DFT results

tetragonal Mn4ZrFe5 (space group P4/mmm), at 6 gigapascals; PBEsol; magnetic moment 0.97 Bohr magnetons per atom
rhombohedral SiCl3 (space group R-3), sheared by +0.75% between the [1-100] and [11-20] axes; r²SCAN+D3(BJ); strain energy Es 0.036 meV atom⁻¹; stress in shear 0.050 GPa